{"formula": "brownmillerite-type Ca2Fe2O5", "xc": "HSE06+D3", "isotropic shear modulus [GPa]": 63.6, "isotropic Young's modulus [GPa]": 166, "isotropic Poisson's ratio": 0.309, "elastic constant C11 [GPa]": 222, "elastic constant C12 [GPa]": 98.4, "elastic constant C13 [GPa]": 100}
{"formula": "matlockite-type PbBrF", "xc": "vdW-DF-cx", "lattice constant a [Å]": 4.167, "lattice constant c [Å]": 7.543, "experimental value": "a = 4.19, c = 7.61 Å (E0_1 type)"}